Fe2W Laves phase, Hf_W, with 25% hafnium
functional: PBEsol
remark: doubtful: the average over energy may be far from the value at the Fermi level itself, and can even change the other way
D(E) averaged from about 0.4 eV below to about 0.4 eV above EF: 1.246 states/eV per atom
spin polarization near the Fermi level: 3.42 %

trigonal AuCu2Sn3 [P-3m1, #164]
functional: optB88-vdW
D(E) averaged from about 0.4 eV below to about 0.4 eV above EF: 0.325 states/eV per atom

rhombohedral Ti2Ta2Ru3Cu [R3m, #160]
functional: PBEsol
D(E) averaged from about 0.4 eV below to about 0.4 eV above EF: 0.757 states/eV per atom

cubic ScCu5 [F-43m, #216], Mg_Sc, with 25% magnesium
functional: LDA
D(E) averaged from about 0.4 eV below to about 0.4 eV above EF: 0.477 states/eV per atom

rhombohedral NaUO4 [R-3m, #166], neutral V_U, cell size N_atoms = 24
functional: r²SCAN+SOC
remark: doubtful
D(E) averaged from about 0.4 eV below to about 0.4 eV above EF: 0.202 states/eV per atom

monoclinic ZrSc2Ir6Co3 [C2/m, #12]
functional: r2SCAN
D(E) averaged from about 0.4 eV below to about 0.4 eV above EF: 0.865 states/eV per atom
spin polarization near the Fermi level: -12.45 %
shear modulus (VRH average): 87.98 GPa
Young's modulus (Voigt–Reuss–Hill average): 231.4 GPa
largest on-site spin moment: 2.066 μ_B
Poisson's ratio (Hill): 0.315

inverse Heusler Fe2CoGe, Cu_Fe (next to 4 Fe and 4 Ge), with 12.5% copper
functional: r2SCAN
D(E) averaged from about 0.4 eV below to about 0.4 eV above EF: 0.504 states/eV per atom
spin polarization near the Fermi level: -24.71 %
total spin moment ms of the cell: 22.23 μ_B
largest on-site spin moment: 2.879 μ_B

hexagonal TaMoRh3Co3 [P-6m2, #187], neutral V_Co, cell size N_atoms = 24
functional: r2SCAN
D(E) averaged from about 0.4 eV below to about 0.4 eV above EF: 0.698 states/eV per atom
spin polarization near the Fermi level: -26.19 %
total spin moment ms of the cell: 10.32 μ_B
largest on-site spin moment: 1.560 μ_B

monoclinic Mg2YCu9 [C2/m, #12], neutral Cu_Mg, cell size N_atoms = 36
functional: r²SCAN+SOC
D(E) averaged from about 0.4 eV below to about 0.4 eV above EF: 0.401 states/eV per atom

AlPtNi12Cu2 [I4/mmm]
functional: HSE06
D(E) averaged from about 0.4 eV below to about 0.4 eV above EF: 0.262 states/eV per atom
spin polarization near the Fermi level: -11.16 %
largest on-site spin moment: 0.982 μ_B

NbW2MoCo8 [P3m1], neutral Mo-on-W antisite (next to 12 Co, 1 Mo and 3 W), 36-atom cell
functional: vdW-DF2
D(E) averaged from about 0.4 eV below to about 0.4 eV above EF: 1.519 states/eV per atom

tetragonal Hf2Ge [I4/mcm, #140]
functional: HSE12s
D(E) averaged from about 0.4 eV below to about 0.4 eV above EF: 0.311 states/eV per atom

hexagonal Y5Sb3 [P6_3/mcm, #193]
functional: LDA
D(E) averaged from about 0.4 eV below to about 0.4 eV above EF: 0.816 states/eV per atom

hexagonal Sr7Au3 [P6_3mc, #186]
functional: HSE06
D(E) averaged from about 0.4 eV below to about 0.4 eV above EF: 0.669 states/eV per atom

ZrTi2NiSi4 [Pm]
functional: TM
remark: doubtful: the average over energy may be far from the value at the Fermi level itself, and can even change the other way
D(E) averaged from about 0.4 eV below to about 0.4 eV above EF: 0.581 states/eV per atom

cubic EuHg [Pm-3m, #221]
functional: r2SCAN
D(E) averaged from about 0.4 eV below to about 0.4 eV above EF: 2.161 states/eV per atom
spin polarization near the Fermi level: 70.93 %
largest on-site spin moment: 6.942 μ_B